Computed values

| crystal | space group | system | theory | remark | result |
|---|---|---|---|---|---|
| AlNi4U | F-43m | aluminum-site indium, 1 out of 4 | DFT-r2SCAN | - | cell parameter a 6.852 Å; average distance from the dopant site to its 16 nearest neighbors 2.906 Å; relative change in mean atomic volume 1.577 % |
| Ga5N2As3 | C2 | neutral vacancy on the gallium sublattice (site 1 of 3), 30-atom simulation cell, with respect to the elemental phases | DFT-PBEsol | - | formation enthalpy 3.13 eV |
| (010) SnAgScS3 surface | Cmcm | t_film = 6.8 Å | HISS | - | ionization energy 5.97 eV |
| Mg3V2O8 | Cmce | Ga substituting for Mg (site 2 of 2), 1 in 6 | DFT-r2SCAN | - | energy of substitution 3.34 eV |
| BiPtLa | P63mc | - | DFT-HSE06 | - | electronic DOS in a window of about ±0.2 eV centered on the Fermi energy 0.225 states/eV per atom |
| TaCrC2 | R-3m | - | TM | - | electronic DOS in a window of about ±0.4 eV centered on the Fermi energy 0.445 states/eV per atom; near-E_F spin polarization 31.30 %; highest spin moment of any atom 1.974 Bohr magnetons |
| (11-20) GeSi3C surface | R-3m | t_film = 5.4 Å | DFT-PBEsol | - | calculated energy band gap 0.00 eV |
| PtCaGe | P21/c | - | DFT-r2SCAN | - | cell parameter a 6.050 Å; lattice constant b 5.924 Å; c 7.861 Å; conventional unit-cell parameter β 117.9 deg |
| AgRhMg5 | P4/mmm | - | DFT-HSE06 | - | electronic DOS in a window of about ±0.4 eV centered on the Fermi energy 0.340 states/eV per atom |
| (001) AlLa3Mg surface | Cmcm | t_film = 5.4 Å | DFT-r2SCAN | - | average distance from each atom to its closest neighbor 3.180 Å; vertical distance between the film's topmost and bottommost nuclei 2.977 Å; shortest interatomic distance 2.857 Å |
| TiNbTaBa3O9 | P3m1 | - | DFT-PBEsol | - | electronic DOS in a window of about ±0.4 eV centered on the Fermi energy 0.232 states/eV per atom; mixing enthalpy with respect to P-3m1 Ba3Ta2TiO9 and P-3m1 Ba3Nb2TiO9 -2.392 meV/atom |
| PtCaP | P-3m1 | - | rev-vdW-DF2 | doubtful | electronic DOS in a window of about ±0.4 eV centered on the Fermi energy 0.507 states/eV per atom |
| (010) Ni3Si4 surface | C2/m | t_film = 7.2 Å | DFT-HSE06 | doubtful: it includes the strain energy of another functional's geometry | surface energy γ 1.85 J m⁻² |
| PdNi4Cu4 | I4/mmm | (001) surface, 5.3 Å film | HSEsol | doubtful: it includes the strain energy of another functional's geometry | surface energy γ 1.46 J m⁻² |
| RuB | P-6m2 | ruthenium-site cadmium, 1 out of 18 | DFT-r2SCAN | - | energy of substitution 4.33 eV |
| ordered Hg0.25Zn0.75Se0.5Te0.5 | P3m1 | selenium-site bismuth (next to 4 Zn), 1 out of 8 | DFT-HSE06 | - | calculated width of the largest electronic gap close to E_F 0.722 eV; calculated energy separation between the highest filled and lowest empty states 0.000 eV |
| AgCu3 | P4/mmm | (110) surface, 7.6 Å film | DFT-PBEsol | - | work function φ 4.59 eV |
| (11-20) ordered In0.6Ga0.4P0.4Sb0.6 surface | R3m | t_film = 6.5 Å | DFT-HSE06 | - | E_vac − E_CBM 4.36 eV |
| ilmenite-type LiNbO3 | R-3 | S substituting for O, 1 in 24 | SevenNet-0 (machine-learned potential) | - | energy of substitution 2.92 eV |
| Cs4Sb2O5 | Cm | neutral vacancy on the antimony sublattice (site 2 of 2), supercell of 44 atoms | DFT-HSE06 | - | calculated energy separation between the highest filled and lowest empty states 0.688 eV; cell spin magnetic moment 1 Bohr magnetons; highest spin moment of any atom 0.894 Bohr magnetons |
| AuCo2Te4 | I41/amd | - | EV93 | - | electronic DOS in a window of about ±0.4 eV centered on the Fermi energy 0.404 states/eV per atom |
| (010) MnInF3 surface | Ama2 | t_film = 13.5 Å | DFT-PBEsol | not the ground state | surface energy γ 0.11 J m⁻² |
| Cs2MgSnTe4 | I-42m | - | PET-MAD-S 1.6+D3(BJ) (machine-learned potential) | - | cell volume per atom 38.6 Å³ per atom |
| BaInBi4 | F-43m | - | r2SCAN+SOC | - | electronic DOS in a window of about ±0.4 eV centered on the Fermi energy 0.436 states/eV per atom |
| ordered Ga0.8Al0.2P | R3m | neutral vacancy on the gallium sublattice (site 1 of 4), supercell of 40 atoms | DFT-r2SCAN | doubtful: the moment doesn't fit the electron count, so bands are partly filled on this k-mesh | cell spin magnetic moment 1.181 Bohr magnetons; highest spin moment of any atom 0.281 Bohr magnetons |
| TaVAl6 | P4/mmm | Ti substituting for Ta, 1 in 4 | PET-OMAD-S (machine-learned potential) | - | energy of substitution -0.45 eV |
| ordered Cs0.5Li0.5CuBr2 | I222 | - | DFT-HSE06 | - | ΔH_f -1.21 eV/atom |
| TaLa6O12 | R-3 | neutral vacancy on the lanthanum sublattice, supercell of 38 atoms | HSEsol | - | electronic DOS in a window of about ±0.4 eV centered on the Fermi energy 0.678 states/eV per atom |
| (100) IrTiHf2O8 surface | Cmm2 | t_film = 10.0 Å | DFT-r2SCAN | - | electronic DOS in a window of about ±0.2 eV centered on the Fermi energy 0.278 states/eV per atom; near-E_F spin polarization -54.77 %; highest spin moment of any atom 0.863 Bohr magnetons |
| SnAlAu2Ba | P4/nmm | neutral tin-on-gold antisite defect (4-fold site), 30-atom simulation cell, with respect to the elemental phases | DFT-PBEsol | doubtful: it relaxed to a cell whose proportions differ from the given one's by over 8% | formation enthalpy 0.37 eV |
| ZnAg2Ca3 | Cmmm | neutral vacancy on the silver sublattice, supercell of 24 atoms | vdW-DF-cx | - | electronic DOS in a window of about ±0.4 eV centered on the Fermi energy 0.722 states/eV per atom |
| (110) InLaOSe2 surface | Aem2 | t_film = 7.9 Å | DFT-PBEsol | - | ionization energy 5.38 eV |